Calculated properties

formula & system & theory & remark & electric quadrupole interaction constant C_Q(⁶⁷Zn) [MHz] \\
\hline
amorphous mixed oxide of indium, gallium and zinc in the atomic proportions 1:1:2 & Zn atom (bonded to 4 O; 2.30 Å from the defect) at interstitial H (charge -1; as a hydroxyl; nearest metals Zn at 2.3 Å, Zn at 2.3 Å, Ga at 2.5 Å, Ga at 2.8 Å and In at 3.0 Å) & HSE06 on r2SCAN geometries & such values missed their lab check; a learned potential made the glass; metals trap two of the electrons, and in HSE06 such forms are almost never as stable as charge +1 & 18.5 \\